DFT results

Formula & Symmetry & Functional & Remark & Enthalpy of formation [eV/atom] \\
\hline
Fe$_5$Co$_2$Rh & No. 139 & DFT-PBEsol & - & 0.01 \\
Pd$_6$BBi$_2$ & No. 225 & vdW-DF2 & doubtful: it includes the strain energy of another functional's geometry & -0.04 \\
SrCa2In2Ge & Cmcm & DFT (r2SCAN) & - & -0.61 \\
Mg$_2$Hg$_2$Zn$_3$S$_7$ & No. 8 & optB88-vdW & doubtful: it includes the strain energy of another functional's geometry & -1.01 \\
La$_4$Al$_3$InO$_4$ & No. 107 & DFT-PBEsol & - & -1.99 \\
Zr$_2$NbRh & No. 123 & DFT-PBEsol & - & -0.39 \\
Sc$_3$BiSe$_4$S$_2$ & No. 11 & SCAN & doubtful: it includes the strain energy of another functional's geometry & -1.53 \\
Mg$_2$LaZn$_4$ & No. 139 & hybrid DFT (HSE06) & doubtful: it includes the strain energy of another functional's geometry & -0.24 \\
HfTi3Cr2Ir2 & I4mm & DFT (r2SCAN) & - & -0.47 \\
A15 Cr3Pt & Pm-3n & SevenNet-0 (machine-learned potential) & - & -0.11 \\
Zr2Pt2TeS2Se5 & Pm & MACE-MPA-0 (machine-learned potential) & doubtful: it includes the strain energy of another functional's geometry & -0.76 \\
Y$_3$Cu$_2$Pd$_2$Ga$_4$ & No. 8 & DFT-PBEsol & - & -0.67 \\
TaMoSe4 & Pmma & vdW-DF2 & doubtful: it includes the strain energy of another functional's geometry & -0.49 \\
La$_3$CoGa$_3$Ge$_2$ & No. 189 & SOGGA & doubtful: it includes the strain energy of another functional's geometry & -0.68 \\
V$_2$MoCr & No. 123 & hybrid DFT (HSE06) & doubtful: it includes the strain energy of another functional's geometry & 0.17 \\
Pd8GaGe2 & Immm & MS1 & doubtful: it includes the strain energy of another functional's geometry & -0.53 \\